## Sn₃Se₅S, isolated sheet, +1% biaxial strain in its plane
DFT (PBEsol) results
remark: doubtful
valence band maximum below the vacuum level: 6.1 eV

## ZrSe₂, isolated sheet, +3% uniaxial strain in its plane, at right angles to a shortest lattice vector
DFT (PBE) results
valence band maximum below the vacuum level: 5.5 eV

## MgCdCl₄, isolated sheet
HSE06@PBE results
valence band maximum below the vacuum level: 8.9 eV

## Sc₂Ge₂Se₅, isolated sheet, -1% biaxial strain in its plane
HSE06 hybrid DFT results
valence band maximum below the vacuum level: 5.6 eV

## H₂FeO₂, isolated sheet, -0.5% biaxial strain in its plane
r2SCAN meta-GGA results
valence band maximum below the vacuum level: 1.2 eV

## PbSnCl₄, isolated sheet, +4% uniaxial strain along a shortest lattice vector
DFT (PBE) results
valence band maximum below the vacuum level: 6.8 eV

## InGaS₂, isolated sheet, +2% biaxial strain in its plane
HSEsol results
remark: doubtful
valence band maximum below the vacuum level: 6.7 eV

## TiSSe, isolated sheet, on the lattice of SnSSe
DFT (PBEsol) results
valence band maximum below the vacuum level: 6.1 eV

## In₂Ga₂SSe₃, isolated sheet
DFT (PBEsol) results
remark: doubtful
valence band maximum below the vacuum level: 6.2 eV

## Hf₃Se₅Te, isolated sheet, -0.8% uniaxial strain along a shortest lattice vector
DFT-LDA results
valence band maximum below the vacuum level: 5.5 eV

## ZrPtS₂Se₂, isolated sheet, +1.5% biaxial strain in its plane
DFT-LDA results
remark: doubtful
valence band maximum below the vacuum level: 5.7 eV

## GeSe, isolated sheet, -1.5% biaxial strain in its plane
DFT-LDA results
valence band maximum below the vacuum level: 4.1 eV

## Pb₃BiSb₅Te₁₂, isolated sheet
DFT (PBEsol) results
valence band maximum below the vacuum level: 5.1 eV

## ZrNCl, isolated sheet
DFT (PBEsol) results
valence band maximum below the vacuum level: 6.7 eV

## CuBr, isolated sheet, on the lattice of CuI
HSE06 hybrid DFT results
valence band maximum below the vacuum level: 6.4 eV

## Ge3S4Se2, sheet, on the lattice of Sn3S4Se2
HSE06@PBE results
remark: doubtful
valence band maximum below the vacuum level: 6.8 eV